Simulation summary

Formula, Space group, System, Functional, Remark, Result
BaPtGa, "P2₁3, no. 198", "neutral V(Ga), 24-atom cell", GGA-PBEsol, -, mean outward shift of the defect site's first shell of neighbours -0.808 Å; largest shift of a host atom 0.815 Å
MgZnIn4Si2N8, Amm2, -, HSEsol, doubtful: it includes the strain energy of another functional's geometry, energy of mixing from MgIn2SiN4 and ZnIn2SiN4 in the I-42m structure 0.669 meV/atom